Simulation summary

According to r2SCAN+rVV10 shifted to the HSE06 gap, triclinic C13H20Br2O5 in P1 has a refractive index at long wavelengths of 1.62, an electronic permittivity of 2.64, a refractive index at 589 nm of 1.64, a birefringence at long wavelengths of 0.079, a birefringence at 589 nm of 0.084 and a Abbe number of 57.